First-principles data

- α-cristobalite SiO2(101) with 4.9 single silanols per nm², band of the antisymmetric N-C stretch of CH3 bonded to N (mixed with the rock of CH3 bonded to N; the 2nd highest in wavenumber of 3 such; one mode per cell) at the reacting site after the step Hf-O-H* + SiH(NMe2)3 → Hf-O-SiH(NMe2)2* + HNMe2 (earlier: HfCl4 binds at O-H and loses Cl as HCl, then H2O replaces the grafted group's Cl with OH, releasing HCl (three times)), 1.6 nm² cell: r²SCAN+rVV10 (remark: not checked against measurements; the product may have lower forms) per-cell infrared absorption intensity for light polarized normal to the surface 14 km/mol
- hexagonal La2O3(0001) + 7.5 HCl/nm² (adsorbed on the bare surface), 1.20 nm² surface cell: r²SCAN+rVV10 (remark: a rebuilt layer, which a real surface needn't reach; from a provisional projection) ⟨ICOHP⟩ of intact O–La back bonds before modification (lifted surface O bearing 1 added H) -4.56 eV, bond-averaged ICOHP after modification between a lifted surface O bound to 1 added H and the La neighbours to which it is still back-bonded -2.78 eV
- etch reaction of GeH(GeH3)(OH)-GeH3 with NH4⁺/HF2⁻ (germanium cluster model, Ge-Ge bond breaking, aqueous), reactants plus 3 explicit H2O, preformed etchant complex conc. 1 M, direct non-adduct route: r²SCAN-D4/SMD//B3LYP-D4 (remark: this method missed its lab check; the change with temperature is unreliable; a lower path may exist; ωB97M-V's barriers for Ge and SiGe are far above those from measured etch rates) decadic logarithm of the Eyring–Polanyi rate per bond in s⁻¹ at 80 °C with the pre-formed etchant complex at 1 mol dm⁻³ -8.2
- N2H4* dissociation to 2 NH2* on Rh(211) pre-covered with 5.6 Cl atoms/nm², surface cell area 1.07 nm²: rev-vdW-DF2 (remark: not checked against measurements) reaction energy for separately adsorbed reactants and products -0.86 eV
- CH3CH2OH adsorbed on the Ru(0001) surface with 2.5 preadsorbed acetylacetonate ligands per nm², 1.59 nm² cell, acac: acetylacetonate: RPBE//rev-vdW-DF2 (remark: the same calculation in rev-vdW-DF2 missed its lab check on clean surfaces; the clean surface's cell may differ in width) shift in adsorption energy vs. the clean surface (positive if weaker) 0.36 eV
- periclase (magnesium oxide), vacant magnesium site next to magnesium-site gallium, charge +1, spin 1, about C2v symmetry, nucleus: O with 6 Mg at 2.08 to 2.14 Å, 2.95 Å from the atom with the most spin, mean of 4 alike: r²SCAN on HSE06 geometries (remark: in a test radical the isotropic part was over 25% off the all-electron value) isotropic part of the ¹⁷O hyperfine tensor -1.76 MHz, ¹⁷O anisotropic HFCC A_aniso (A∥ = A_iso + 2A_aniso) -2.87 MHz
- the reaction NiHCl* → NiCl* + H* on Al-terminated NiAl(100): rev-vdW-DF2 (remark: this method missed its lab check) activation energy from the adsorbed reactant 0.63 eV
- Mo(PF3)6* on Si-terminated Mo3Si(110): detailed balance with unit sticking on r²SCAN+rVV10//rev-vdW-DF2 (remark: the same calculation in rev-vdW-DF2 missed its lab check on binding energies) log10(kd/s⁻¹) for desorption at 200 °C 11.5, log10(kd/s⁻¹) for desorption at 300 °C 12.5, log10(kd/s⁻¹) for desorption at 400 °C 13.2
- Zr [P63/mmc], interstitial F, most stable site, F next to 6 Zr, F taken from F2 gas: r2SCAN meta-GGA (remark: not checked against measurements) heat of solution without zero-point correction -4.24 eV, heat of solution with zero-point correction -4.22 eV
- clean GaN(10-10), ordered monolayer of the phosphonic acid C6H2F5O3P (R-PO(OH)2 → RPO3H* + H*, R = pentafluorophenyl, H* on a surface anion): BEEF-vdW on rev-vdW-DF2 geometries (remark: not checked against measurements; a small difference, which magnifies errors; at one density or more, protons moved, so the layer isn't quite the equation's product) differential reaction energy per molecule from 2.43 to 3.04 molecules/nm² (negative = favorable) -5.8 eV, differential reaction energy per molecule from 3.04 to 4.06 molecules/nm² (negative = favorable) -0.5 eV
- interstitial N atom beneath the NiSi2(111) surface with Si termination, N coverage 5.9 atoms/nm² (3 per cell), most weakly bound atom at its most stable subsurface site within 2.58 Å of the surface, the rest staying adsorbed: RPBE on rescaled rev-vdW-DF2 geometries (remark: the same calculation in rev-vdW-DF2 missed its lab check on pure metals; the layer reconstructs the surface, and other reconstructions may be lower) relative energy vs. surface N 0.17 eV
- reaction Co(acac)2(g) + 1.269 Al(CH3)3(g) → Co(s) + 1.269 Al(acac)(CH3)2(g) + 0.6538 CHCCHCO(g) + 0.4038 CO2(g) + 1.904 CH4(g), acac: acetylacetonate: RPBE//rev-vdW-DF2 (remark: this method missed its lab check, putting depositions too far uphill) electronic energy of reaction -1.80 eV, reaction free energy at 200 °C with each gas at 1 bar -3.22 eV, reaction free energy at 300 °C with each gas at 1 bar -3.49 eV, reaction free energy at 400 °C with each gas at 1 bar -3.76 eV